Calculated properties

We ran HSE06 on the Sr_Hf–W_Hf pair in ordered Hf0.5Zr0.5O2 (Pc) (polar orthorhombic phase, Hf and Zr in alternate (001) planes, charge -2, spin 1, about C1 symmetry, nucleus: O with 2 Zr at 2.08 to 2.35 Å, 1 W at 2.12 Å and 1 Hf at 2.21 Å, 2.12 Å from the atom with the most spin) and found that its isotropic ¹⁷O HFCC is 0.83 MHz, its A_dip(¹⁷O) (A∥ = A_iso + 2A_dip) is 2.28 MHz, its nuclear quadrupole coupling constant of ¹⁷O is -2.86 MHz, its EFG asymmetry parameter η is 0.58, its Voronoi atomic spin population ρ is 0.045 electrons and its p-projected spin magnetization within the atom's PAW sphere is 0.007 electrons.

We ran PBEsol on Cr at the Σ5 (001) twist grain boundary in bcc Mo (one solute atom per 0.99 nm²) (remark: only its sign in r2SCAN was checked against measurements) and found that its Rice-Wang change in work of separation per solute atom, solute at its most stable site on either fracture surface (negative if embrittling) is 0.75 eV.

We ran B3LYP-D4/C-PCM on aqueous-phase hydrolysis of the B–N linkage in the cluster B(NH2)2-NHB(NH2)2 modelling boron nitride (3 further explicit waters, in pure water, associative path) (remark: this method missed its lab check) and found that its free energy rise between the two structures that determine the ωB97M-V barrier (25 °C) is 90.3 kJ/mol.

We ran HSE06 on interstitial W in monoclinic HfO2 (P21/c) (net spin 1 μB at charge -3 and 0 μB at charge -4) (remark: one charge is never the lowest (negative U); the host also self-traps holes; such values missed their lab check) and found that its PL band width W(0 K) for hole capture by the -4 state is 0.38 eV.

When a lone Hf adatom on an octahedrally coordinated (1T) SnS2 monolayer is calculated with transition-state theory on r2SCAN+rVV10 (remark: this method missed its lab check on barriers; may depend on the cell and k-mesh; the prefactor is assumed, and may be tenfold off), the per-path rate constant for hopping in the lowest-barrier direction at 25 °C is 0.24 s⁻¹, the per-path rate constant for hopping in the lowest-barrier direction at 100 °C is 150 s⁻¹, the per-path rate constant for hopping in the lowest-barrier direction at 250 °C is 250000 s⁻¹ and the per-path rate constant for hopping in the lowest-barrier direction at 400 °C is 1.6e+07 s⁻¹.

We ran LAK on r2SCAN geometries on a Ga atom (bonded to 5 O; 3.33 Å from the defect) at interstitial H (charge -1; as H on metal; nearest metals In at 1.7 Å, In at 3.0 Å, Ga at 3.1 Å, Ga at 3.3 Å and Ga at 3.6 Å) in amorphous In-Ga-Zn oxide (In:Ga:Zn = 2:3:1) (remark: such values missed their lab check; a learned potential made the glass; usually not the lowest form at this charge) and found that its ⁷¹Ga NMR quadrupolar coupling parameter C_Q is -10.4 MHz.

When the band of the O-H stretch of OH bonded to Si (one mode per cell) at the reacting site after the step O-H* + O-MoO2Cl* → (O)2MoO2* + HCl (earlier: MoO2Cl2 binds at O-H and loses Cl as HCl) on silicon (100)-(2×1) surface with one OH group and one hydrogen atom per dimer and the groups lined up on one side of the row (1.2 nm² cell) is calculated with rev-vdW-DF2 (remark: the product may have lower forms), the ω_harm is 3665 cm⁻¹.

When an extra Fe atom in hydrogenated amorphous silicon nitride (SiN:H) with 20% H (charge +2, mean over cells' lowest sites) is calculated with r2SCAN (remark: the glass is a bond-switching model; the guest binds to a flaw of the glass in some cells), the net Bader charge of Fe is 1.25 e and the total spin moment of the cell is 4 μB.